| formula | space group | system | theory | remark | result |
|---|---|---|---|---|---|
| PbTe | Fm-3m | (111) surface, 18.9 Å slab, relaxed in the 1×1 cell, cut between atomic planes 1.89 Å apart, with Te outermost on one side and Pb on the other, on the side cut with Pb outermost, for the Te atom 1.53 Å below the outermost atom | r²SCAN | may depend on the slab's thickness | outward relaxation relative to the bulk-terminated position 0.64 Å; lateral atomic relaxation from the bulk-truncated position 0.00 Å; q$_{Bader}$ -0.66 e; shortest tellurium-lead distance 3.074 Å |
| Co | P6$_3$/mmc, #194 | step running along the [0001] direction on the (10-10) facet, 5-fold coordinated Co atom (cutoff 2.92 Å) on the unreconstructed (3-1-20) vicinal surface, monolayer-high steps, 6.1 Å wide terraces with closely spaced top two planes, edge termination second lowest in PBEsol energy, with 5-fold coordinated Co as its least coordinated atom | GGA-PBEsol | - | z − z$_{bulk}$ (z along the outward normal of the vicinal surface) -0.21 Å; mean bond strain with respect to the bulk crystal -4.0 %; occupied d-band center relative to the Fermi level -1.99 eV; atomic moment μ$_{at}$ 1.90 Bohr magnetons |
| B$_2$Ti (10-10) | P6/mmm, #191 | AlB$_2$ structure type, 15.7 Å relaxed slab, surface cell 1×1, cleavage spacing 0.87 Å, B/Ti terminated faces, at the B-terminated surface the B atom lying 0.55 Å below the outermost atom | r²SCAN | r2SCAN probably overstates the clean faces' magnetism | outward relaxation relative to the bulk-terminated position 0.07 Å; lateral atomic relaxation from the bulk-truncated position 0.00 Å; q$_{Bader}$ 0.28 e; shortest B-B interatomic distance 1.608 Å |
| AlFe (2 1 1) | Pm-3m, #221 | 16.2 Å slab, relaxed in the 1×1 cell, a cut that shares one atomic plane's atoms between the two sides, with Al outermost on one side and Fe on the other, on the side cut with Fe outermost, for the Al atom 1.87 Å below the outermost atom | r²SCAN | a lower, probably false magnetic state was set aside | outward relaxation relative to the bulk-terminated position -0.01 Å; lateral atomic relaxation from the bulk-truncated position 0.07 Å; q$_{Bader}$ 1.93 e; shortest aluminum-iron distance 2.414 Å |
| LiO$_3$Ta (10-11) | R3c, #161 | LiNbO3-type structure, 16.9 Å slab, relaxed in the 1×1 cell, a corrugated cut whose sides interlock by 0.60 Å, with O outermost on both sides, on one of the slab's two faces, for the outermost O atom | r²SCAN | may depend on the slab's thickness; the slab may have begun to change phase, so it may depend on the thickness | outward relaxation relative to the bulk-terminated position -0.05 Å; lateral atomic relaxation from the bulk-truncated position 1.95 Å; q$_{Bader}$ -1.19 e; shortest oxygen-tantalum distance 1.792 Å |